DFT results

Formula, Symmetry, Case, Functional, Remark, Result
As1 Ca12 N4 P3, Pm, -, mBJ, -, hole effective mass (harmonic mean over directions) 0.584 m0
Mo1 S2 Te2 W1, P3m1, "neutral V_W defect, 24-atom cell, from the pure elements", DFT-LDA, doubtful: it includes the strain energy of another functional's geometry, formation enthalpy 3.61 eV